Au at the Σ5 (310)/[001] symmetric tilt GB in body-centred cubic Mo, 0.78 nm² per solute atom; DFT (PBEsol) (remark: the same calculation in r2SCAN missed its lab check); segregation energy from a substitutional site in bulk Mo (negative if bound) (most stable site) -0.87 eV